DFT results

Crystal & Space group & Case & Theory & Remark & Result & measured \\
\hline
monoclinic platinum diphosphide & C2/c, No. 15 & - & PBEsol & doubtful & bulk modulus 143 GPa & - \\
tetragonal Cu$_4$TiS$_4$ & I$\bar{4}$2m, No. 121 & - & LDA & - & computed smallest direct gap 1.741 eV & - \\
monoclinic zinc metasilicate & C2/m, No. 12 & - & HSE06@PBE & - & computed band gap 4.5 eV & - \\
Hf2ZrSi3N8 & P1 & -1% biaxial strain in the (010) plane & MACE-MPA-0+D3(BJ) (machine-learned potential) & - & energy relative to the unstrained cell 2.233 meV/atom; mean in-plane stress, positive in tension -3.184 GPa & - \\
tetragonal palladium(II) selenide & P4$_2$/m, No. 84 & - & LDA & - & density of states within about 0.4 eV of the Fermi level 0.235 states/eV per atom & - \\
hexagonal boron nitride & P$\bar{6}$m2, No. 187 & biaxially strained by +1.6% in the (0001) plane & rev-vdW-DF2 & - & energy relative to the unstrained cell 14.50 meV/atom; mean in-plane stress, positive in tension 16.13 GPa & - \\
orthorhombic EuAg$_2$Sn$_3$Sb & Pnma, No. 62 & - & PBE+U & - & largest spin moment on one atom 6.750 μB & - \\
B2 AuZn & Pm-3m & - & PBE & - & density of states within about 0.2 eV of the Fermi level 0.224 states/eV per atom & - \\
CuIn2Sn2 & C2/c & -0.5% biaxial strain in the (100) plane & PBEsol & - & longest distance from Sn to its first shell of neighbours 2.737 Å; strain normal to the (100) plane 0.340 % & - \\
tetragonal NaLiH$_2$ & P4/mmm, No. 123 & biaxially strained by -2% in the (001) plane & r²SCAN & - & hole mass (harmonic mean over directions) 0.702 m_e & - \\
orthorhombic GaAl$_3$As$_4$ & Amm2, No. 38 & +3% [100] uniaxial strain & r2SCAN+D3(BJ)-ATM & - & lowest optical phonon at the zone centre (negative if imaginary) 70.66 cm⁻¹ & - \\
wurtzite zinc selenide & - & - & optB88-vdW & - & computed smallest direct gap 1.173 eV & band gap 2.8 eV (wurtzite, 0 K, direct) \\